First-principles data

(100)-oriented Y$_{12}$Co$_6$Si surface (Im-3, cubic)
functional: DFT (r2SCAN)
work function: 3.0 eV

Zr$_2$GeAsTe$_2$ (P-4m2, tetragonal)
functional: r2SCAN+rVV10
states at Fermi level: 0.249 per eV per atom